DFT results

jadeite (NaAlSi2O6) was studied in r2SCAN+rVV10, where its G-modulus equals 90 GPa and its tensile modulus equals 223 GPa. Experiment gives it a shear modulus of 84 GPa (clinopyroxene). Within DFT (r2SCAN), BaCuSi (space group P213) is found to have a G-modulus of 26 GPa and a tensile modulus of 67 GPa. Within DFT (r2SCAN), the hafnium arsenide HfAs2 (space group P4/nmm, #129) is found to have a G-modulus of 56 GPa and a tensile modulus of 145 GPa. Ti4MoTe4 (space group I4/m) was studied in DFT (r2SCAN), where its G-modulus equals 31 GPa and its tensile modulus equals 76 GPa.